Q: What does DFT-PBE give for SiGe9 [Cm]?
A: The mean distance from the Si site to its 4 nearest neighbours is 2.445 Å.